Simulation summary

Calculations on an O atom (neighbours Zn at 1.84 Å (which has 4 O), Zn at 1.87 Å (4 O), In at 2.11 Å (5 O)) in amorphous InGaZnO4 of low density (5.53 g/cm³) (defect-free, quenched sample 3, 1 eV broadening, energy scale calibrated to ZnO's measured peak) with LAK with a full core hole on r²SCAN geometries (remark: such values missed their lab check; a learned potential made the glass) yield an O K-edge XAS peak position (5th of 5 peaks) of 546.6 eV.
Calculations on an O atom (neighbours Zn at 1.96 Å (which has 4 O), Zn at 1.99 Å (4 O), In at 2.05 Å (5 O); 3.53 Å from the defect) at an O vacancy (charge 0; the missing O was bonded to 2 In and 1 Ga; nearest metals Ga at 1.5 Å, In at 1.8 Å, Zn at 3.2 Å, In at 3.3 Å and Zn at 3.4 Å) in amorphous phase of In-Ga-Zn-O with 5:1:6 cation stoichiometry (1 eV line broadening, absolute energy scale set by the measured peak of ZnO) with r²SCAN with half a core hole (remark: such values missed their lab check; a learned potential made the glass; includes a lasting rearrangement of the glass) yield an O K-edge XAS peak position (5th of 5 peaks) of 544.8 eV.
Calculations on an O atom (neighbours Ga at 1.83 Å (which has 4 O), Ga at 1.87 Å (5 O), Ga at 2.19 Å (5 O)) in amorphous Ga2O3 (defect-free quenched configuration #3, spectral broadening 1 eV, measured ZnO peak used as the energy calibration standard) with r²SCAN with a full core hole (remark: such values missed their lab check; a learned potential made the glass) yield an O K-edge XAS peak position (5th of 6 peaks) of 545.4 eV and an O K-edge XAS peak position (6th of 6 peaks) of 547.3 eV.